First-principles data

Task: estimate the rMS-RPBEl result for AuIn₂ (Fm3̄m).
Answer: density of states within about 0.4 eV of the Fermi level 0.331 states/eV per atom

Q: What does r2SCAN give for PtSi₂ (Fm3̄m)?
A: The density of states within about 0.4 eV of the Fermi level is 0.265 states/eV per atom and the highest zone-centre vibration of the computed cell is 415.3 cm⁻¹.

Task: estimate the LDA result for Ti₄NbCo (P4/mmm).
Answer: density of states within about 0.4 eV of the Fermi level 1.226 states/eV per atom and largest spin moment on one atom 0.000 μB

Task: estimate the r²SCAN+SOC result for Hf₆C (P3̄1m).
Answer: density of states within about 0.4 eV of the Fermi level 0.699 states/eV per atom

Q: What does r2SCAN give for perovskite Ti₃AlC?
A: The density of states within about 0.4 eV of the Fermi level is 0.638 states/eV per atom.

Task: estimate the r2SCAN result for Hg₄Cu₄As₃P (I4mm).
Answer: density of states within about 0.4 eV of the Fermi level 0.326 states/eV per atom

Task: estimate the r2SCAN result for Lu₆N₃S₂O (C2/m).
Answer: density of states within about 0.4 eV of the Fermi level 0.243 states/eV per atom

Q: What does LDA give for Ta₂Sn₂S₇Se (P3m1) (-1.5% uniaxial strain along [11-20])?
A: The density of states within about 0.4 eV of the Fermi level is 0.307 states/eV per atom.

Q: What does LDA give for YMgPt₂Sb₂ (P4̄m2)?
A: The density of states within about 0.4 eV of the Fermi level is 0.324 states/eV per atom and the energy of mixing from MgPtSb and YPtSb in the F-43m structure is 33.59 meV/atom.

Task: estimate the HSE06 result for Cu₂Co₂PtNi (P4/mmm).
Answer: density of states within about 0.4 eV of the Fermi level 0.349 states/eV per atom, spin polarisation near the Fermi level -34.38 % and largest spin moment on one atom 2.346 μB

Task: estimate the HSE06 result for RhSn₂ (I4/mcm) (remark: doubtful).
Answer: density of states within about 0.4 eV of the Fermi level 0.324 states/eV per atom

Q: What does r2SCAN give for Nb3MoS8 (R3m)?
A: The density of states within about 0.4 eV of the Fermi level is 0.592 states/eV per atom.

Task: estimate the BEEF-vdW result for TaNbCo4Al6 (I4/mmm) (+1% biaxial strain in the (100) plane, other dimensions held).
Answer: density of states within about 0.4 eV of the Fermi level 0.554 states/eV per atom, energy relative to the unstrained cell 2.892 meV/atom and mean in-plane stress, positive in tension 3.622 GPa

Q: What does optB88-vdW give for WIrRh₂ (Cmcm)?
A: The density of states within about 0.4 eV of the Fermi level is 0.686 states/eV per atom.

Q: What does r²SCAN+rVV10 give for Ti4Co2Al3Ga3 (I4/mmm)?
A: The density of states within about 0.4 eV of the Fermi level is 0.618 states/eV per atom, the spin polarisation near the Fermi level is -4.27 %, the largest spin moment on one atom is 0.690 μB and the energy of mixing from Ti2CoAl3 and Ti2CoGa3 in the P4/mmm structure is -6.199 meV/atom.

Q: What does HISS give for In₃Te₂S₂ (C2/m)?
A: The density of states within about 0.4 eV of the Fermi level is 0.193 states/eV per atom.